crystal; space group; system; functional; quadrupole coupling eQVzz/h of ²⁷Al [MHz]; net spin on the atom (in its Voronoi cell) [electrons]
wurtzite AlN; P63mc; Sc on Al's site next to a vacancy of N, charge +2, spin 1/2, about Cs symmetry, nucleus: Al with 3 N at 1.82 to 1.84 Å, 3.25 Å from the atom with the most spin, mean of 2 alike; DD-PBE0 on HSE06 geometries; 23.8; 0.210